RPBE at r2SCAN's lattice run on beta-gallium oxide (C2/m), Sn_{Ga}–Hᵢ complex, defect charge 0, Ga site with coordination number 6, local symmetry Cs finished: mean distance from H to 2 Ga neighbours (for the defect's H) = 1.700 Å